DFT results

According to r²SCAN with half a core hole, an O atom (neighbours Ga at 1.87 Å (which has 4 O), Ga at 1.92 Å (5 O), In at 2.09 Å (5 O); 2.91 Å from the defect) at an O vacancy (charge 0; the missing O was bonded to 2 In and 1 Ga; nearest metals In at 1.4 Å, Ga at 1.7 Å, In at 2.2 Å, Ga at 3.7 Å and Ga at 3.7 Å) in am-InGaZnO4 (1 eV line broadening, absolute energy scale set by the measured peak of ZnO) (remark: not checked against measurements; a learned potential made the glass) has a maximum cross-section σ_max of the 1st of 4 O K-edge absorption peaks of 0.39 Mb, a σ_peak (O K-edge, 2nd of 4 peaks) of 1.15 Mb, an absolute height of the 3rd of 4 oxygen K-edge absorption peaks of 1.04 Mb and a peak absorption cross section σ_peak at the oxygen K edge (4th peak out of 4) of 0.74 Mb.
According to PBEsol + non-self-consistent spin-orbit coupling on rescaled r²SCAN geometries, a freestanding 0.67 nm thick membrane with (111) surface orientation, made of Ir [Fm-3m, #225] (3-atomic-layer film with current flowing along [1-21] at 300 K) (remark: not checked against measurements) has a ballistic conductance per unit width at E − E_F = -0.2 eV of 16.7 G₀/nm, a ballistic conductance per unit width at E − E_F = -0.1 eV of 17.0 G₀/nm, a ballistic conductance per unit width at E − E_F = +0.1 eV of 15.9 G₀/nm and a ballistic conductance per unit width at E − E_F = +0.2 eV of 14.1 G₀/nm.
According to r²SCAN+rVV10//rev-vdW-DF2, acac loss from adsorbed Zn(C2H5)(acac), giving Zn(C2H5)* + acac*, on Ru(0001) (acac: acetylacetonate) (remark: the same calculation in rev-vdW-DF2 missed its lab check) has a forward activation barrier from the adsorbed reactant of 0.21 eV and a transition-state level on the energy profile, with the gas-phase reactant as zero of -3.03 eV.
According to LAK + Landauer transport, the Σ41 (910)[001] symmetric tilt grain boundary in fcc Cu (remark: the same calculation in r2SCAN missed its lab check) has an area-normalized resistance of 0.0744 fΩ m², a mean reflection coefficient for electrons of 7.66 % and a Landauer G/A of 1.029 ×10¹⁵ S/m².
At the DD-PBE0 on HSE06 geometries level, Ni at the Si position in 4H-SiC [P63mc, #186] (4H polytype, charge +1, spin 1/2, on the hexagonal site of Si, about Cs symmetry, nucleus: Ni with 4 C at 1.92 to 1.94 Å, part of the defect and with the most spin) shows a net spin within the atom's Voronoi cell of 0.561 electrons.
At the r²SCAN+rVV10 level, HBr/InP(110) (4.1 molecules nm⁻² adsorbed on the clean surface) (A = 1.47 nm² per surface cell) (remark: from a provisional projection) shows a mean ICOHP per H–P bond, added H with 1 P neighbours of -6.50 eV and an average H–P ICOBI of added H atoms coordinated to 1 P of 0.94.
At the HISS level, interstitial hydrogen close to the interface of a-HfO2 on 1L WSe2 (0.3 Å into the monolayer WSe2 from interface 1, bonded to 1 O at charge +1, bonded to 1 Hf at charge -1) (remark: one site in one model; its depth differs with its charge; the same calculation in HSE06 missed its lab check) shows an effective correlation energy U_eff at charge state 0 of -3.01 eV.
According to PBEsol ΔSCF on r²SCAN+rVV10 geometries, a surface O atom (bonded to Ti, and to Hf of the adsorbate; accepting an H bond from O; 0.1 Å above the adsorbate-free surface's top heavy atom) beside reacted Hf(NMe2)4 (turned into C8H25HfN4 (with H from the slab, on O and Ti)) on TiO2(001) (anatase, hydroxylated, terminal OH at 4.7 nm⁻²) (surface coverage 0.78 nm⁻²) (remark: its lab check passed, but had no case like this; the real surface's full reconstruction is left out; other products may be lower) has an E_B(O 1s) (adsorbate-free surface E_vac = 0, calibrated to one experimental line) of 535.58 eV and an O 1s chemical shift referenced to the substrate's own O 1s line of -0.11 eV.